DFT results

Compound, Symmetry, Case, Functional, Remark, Result
ZnO (zinc oxide), -, Al-Cu pair (AlZn–CuZn), r2SCAN, -, binding energy (positive if they attract) (Al_Zn(+1) + Cu_Zn(0) → Al_Zn–Cu_Zn(+1)) 0.12 eV
4H-SiC, P6_3mc, N-N pair (N_i–N_i), HSE06, the host may rearrange around N_i–N_i(+2); N_i can rearrange into a lower defect, binding energy (positive if they attract) (Fermi level at the valence band's top) 3.55 eV; binding energy (positive if they attract) (Fermi level at mid-gap) 2.57 eV